Calculated properties

Formula  Space group  Theory  Calculated band gap [eV]  experiment
BiCl3  R-3c  DFT-r2SCAN  2.60  -
ZrCuSiAs-type LaZnAsO  -  DFT-HSE06  1.29  optical gap = 1.5 eV (direct allowed; weak absorption tail below 3 eV, assigned with bulk data and calculations, optical absorption)
AlRhO3  P63/mmc, hexagonal  DD-r²SCANH with spin-orbit coupling  4.18  -
cubic CsSnBr3  Pm-3m  evGW0  1.27  -